Calculated properties

hexagonal ditungsten nitride in P63/mmc, isolated V solute atom by r²SCAN → heat of solution of V -1.01 eV, heat of solution of V at saturation 0.73 eV, change of volume by one atom of V -2.3 Å³
tetragonal Ir3Ni in I4/mmm, isolated V solute atom by r²SCAN → heat of solution of V -1.96 eV, heat of solution of V at saturation 0.26 eV, change of volume by one atom of V 1.5 Å³
beta-WB in Cmcm, dilute V solute by r²SCAN → heat of solution of V -1.77 eV, heat of solution of V at saturation -0.08 eV, change of volume by one atom of V -2.5 Å³
rhombohedral Ti5Al2N3 in R-3m, isolated V solute atom by r²SCAN → heat of solution of V -0.16 eV, heat of solution of V at saturation 0.17 eV, change of volume by one atom of V -3.0 Å³